[r²SCAN+D3(BJ)] C2H8ClNOSi (P-1) (remark: doubtful): atomic volume = 10.5 A^3/atom
[LDA] RuAgP (F-43m): atomic volume = 14.7 A^3/atom
[MACE-MPA-0 (machine-learned potential)] SrTlO3 (Pm-3m), in the BaTlO3 lattice: VRH shear modulus G = 27.35 GPa, aggregate Young's modulus Y (VRH) = 72.70 GPa, C11 = 129.8 GPa, C12 = 41.40 GPa, C44 = 19.63 GPa, Poisson's ratio (Voigt–Reuss–Hill average) = 0.329
[PBEsol] Mg6MnAs2 (P-62m), -0.75% uniaxial strain along [0001]: atomic volume = 19.6 A^3/atom